First-principles data

[PBEsol] SiO2 (amorphous, surface OH: 4.1 nm⁻²), band of the symmetric Si-O stretch of O bonded to two Si (mixed with the rock of CH3 bonded to Si; motion of the slab's own bonds; 2 modes per cell) at the reacting site after the step O-H* + O-SiMe2(NMe2)* → (O)2SiMe2* + HNMe2 (earlier: SiMe2(NMe2)2 binds at O-H and loses NMe2 as HNMe2), 1.5 nm² per periodic cell (remark: not checked against measurements; one small patch, and a learned potential made the glass; the product may have lower forms; less sure, as it couples to atoms that were held; rough, from few k-points): infrared intensity (per cell, summed over both in-plane directions) = 190 km/mol
[r²SCAN+rVV10] Si(100)-(2×1), with one H on each dimer atom, band of the antisymmetric C-H stretch of CH3 bonded to N (the lower in wavenumber of 2 such; 5 modes per cell) at the reacting site after the step Si-H* + HfCp(NMe2)3 → Si-Hf(C5H5)(NMe2)2* + HNMe2, 1.2 nm² cell (remark: not checked against measurements; the product may have lower forms): infrared intensity (per cell, field normal to the surface) = 42 km/mol